Computed values

Formula	Symmetry	System	Functional	Remark	Result
TiN	Fm-3m	random distribution of H on the N sublattice, 2.9 per 100 lattice sites, or 6% of the N sites	r2SCAN on PBEsol geometries	-	density of states at the Fermi level 0.39 states/(eV atom)
TaP	I41md	free-standing 1.71 nm thick (001) film, 12 atomic layers, unlike faces with the top one Ta-terminated	r²SCAN	magnetic here, unlike the bulk, perhaps spuriously; functionals differ widely on its moments	density of states at the Fermi level 0.345 states/(eV atom)
NiAl	Pm-3m	free-standing 1.21 nm thick (110) film, 6 atomic layers, with 8.6 O atoms/nm² adsorbed in an ordered layer on the top face	r²SCAN	-	N(EF) per atom of the conductor 0.365 states/(eV atom)
Ir	Fm-3m	unsupported 0.67-nm-thick nanosheet with (111) faces, made, 3 atomic layers	r²SCAN	-	density of states at the Fermi level 1.19 states/(eV atom)
Ta	Im-3m	free-standing 1.17 nm thick (110) film, 5 atomic layers	RPBE on rescaled r2SCAN geometries	-	density of states at the Fermi level 1.28 states/(eV atom)
Ta2N	P-3m1	random distribution of H on the N sublattice, 12.1 per 100 lattice sites, or 36% of the N sites	r2SCAN on PBEsol geometries	a cell changed shape, which a film might not allow	density of states at the Fermi level 0.38 states/(eV atom)
CuAl2	I4/mcm	unsupported 1.7-nm-thick nanosheet with (100) faces, made, 17 atomic layers, both faces Al-terminated and cut 1.09 Å above the next Al layer	PBEsol on rescaled r2SCAN geometries	-	density of states at the Fermi level 0.337 states/(eV atom)
amorphous solid Al3Sc	-	melt-quenched	r2SCAN on PBEsol geometries	a learned potential made the glass	N(EF) 0.50 states/(eV atom); energy above the Pm-3m crystal 0.246 eV/atom